DFT results

Nb5GaSn2 [I4/mcm, #140], (100) slab
functional: r2SCAN
surface energy: 2.01 J/m2

ErCuGe [P6_3mc, #186]
functional: r2SCAN
volume: 18.2 Å³/atom

Sc3MoN4 [I-43m, #217], (100) slab
functional: r2SCAN+rVV10
surface energy: 1.66 J/m2

8H-SiC [P63mc], temperature: 300, carriers: holes, doping: 19
functional: AMSET in r2SCAN
Seebeck coefficient with 10¹⁹ holes per cm³ at 300 K by AMSET: 411 μV/K

Ta2VB4 [Immm, #71], (110) slab
functional: r2SCAN
surface energy: 3.02 J/m2

Fe3NiAs4 [Pm, #6]
functional: r2SCAN+rVV10
bulk modulus: 107 GPa

La3TlO [Pm-3m, #221]
functional: r2SCAN+rVV10
formation energy: -1.58 eV/atom

CaBi6V4O20 [P-1, #2], (010) slab
functional: r2SCAN+U
adsorption energy of H on an anion: -0.30 eV

Zr8C2O [C2/m], (001) surface
functional: r2SCAN
work function: 3.79 eV

PaTaO5 [C2/c, #15], H in an interstitial position (H_i)
functional: the study of a defect (r2SCAN, against HSE06's band edges, with one trapped carrier's self-interaction removed)
defect's formation energy in mid-gap, under the growth that favours it: -0.01 eV

BaLa5Te8 [I-4, #82]
functional: r2SCAN+rVV10
remark: 64% if the elements aren't told apart
share of the equilibrium shape on its main form of face: 25 %

Ca7Ce8Re8CdH48 [F-43m, #216]
functional: r2SCAN+U
volume: 11.0 Å³/atom

CaCr4C4 [I4/m, #87]
functional: r2SCAN+rVV10
magnetic moment: 0.32 μB/atom

Sc3MoO6 [R-3], (0001) surface, on: anion
functional: r2SCAN+U
adsorption energy of H on an anion: -0.66 eV

Ti8Nb2Os [C2/m]
functional: r2SCAN
shear modulus: 46 GPa
Young's modulus: 123 GPa

ErAgSn [P6_3mc, #186], (0001) slab
functional: r2SCAN
surface energy: 1.38 J/m2